Computed values

Crystal & System & Functional & Remark & Result \\
\hline
seventh transition state in the aqueous cleavage of the Si-N bond of Si(NHSiH3)F2-NHSiH3 (a cluster model of silicon nitride) by water (helped by H3PO4) & 3 further explicit waters, etchant at 1 mol/L, associative path; at this point: H transfer & B3LYP-D4/C-PCM & - & Si–N distance to the leaving group 1.858 angstrom; imag. freq. (abs. value) 1017 1/cm \\
the third transition state in the aqueous cleavage of the Si-N bond of Si(OH)3-NHSiH3 (a cluster model of silicon nitride) by water (helped by NH4⁺) & 3 further explicit waters, etchant at 1 mol/L, associative path; at this point: Si-N breaks & B3LYP-D4/C-PCM & - & Si–N distance to the leaving group 2.387 angstrom; imag. freq. (abs. value) 177 1/cm \\
gaseous Si(NMe2)3(OiPr) & - & PBE0-D3(BJ) & - & r(Si-N) between the central atom and the ligand 1.718 angstrom; r(Si-O) between the central atom and the ligand 1.646 angstrom; IAO charge on the central Si 1.56 e; QTAIM charge on the central Si 3.18 e \\
gas-phase reaction HfCpCl3 + cyclo[NHSiH2NHSiH2] → Hf(NHSiH2NHSiH2(cyclo[CHCHCHCHCH]))Cl3 & second reactant: a molecular model of a silazane ring of two Si; surface modeled: silicon nitride & ωB97X-D3(BJ) & a structure keeps a stray imaginary mode & d(Si–N) of the reacting bond in the second reactant 1.73 angstrom; Mayer's bond order for the reacting silicon-nitrogen bond in the second-listed reactant 1.05; Hirshfeld partial charge on Si at the reaction site of the second reactant 0.42 e \\
TS3 (aqueous Si–N cleavage by OH⁻, Si(NH2)3-N(CH3)SiH3 cluster model of SiCN) & 3 further explicit waters, etchant at 1 mol/L, associative path; at this point: H transfer & B3LYP-D4/C-PCM & - & Si–N distance to the leaving group 1.929 angstrom; imag. freq. (abs. value) 725 1/cm \\
third transition state in the aqueous cleavage of the Si-N bond of Si(NHSiH3)2(NH2)-NHSiH3 (a cluster model of silicon nitride) by HF with H3O⁺ & 3 further explicit waters, etchant at 1 mol/L, its parts already together, associative path; at this point: Si-N breaks & B3LYP-D4/C-PCM & - & Si–N distance to the leaving group 2.492 angstrom; imag. freq. (abs. value) 156 1/cm \\
second transition state in the aqueous cleavage of the Si-N bond of Si(NH2)3-NHSiH3 (a cluster model of silicon nitride) by acetic acid & 3 further explicit waters, etchant at 1 mol/L, associative path; at this point: 2 H transfers & B3LYP-D4/C-PCM & - & Si–N distance to the leaving group 1.795 angstrom; imag. freq. (abs. value) 529 1/cm \\
third transition state in the aqueous cleavage of the Si-N bond of Si(NH2)3-NH2 (a cluster model of silicon nitride) by OH⁻ with N(CH3)4⁺ & 3 further explicit waters, etchant at 1 mol/L, its parts already together, associative path; at this point: Si-N breaks & B3LYP-D4/C-PCM & - & Si–N distance to the leaving group 2.383 angstrom; imag. freq. (abs. value) 118 1/cm \\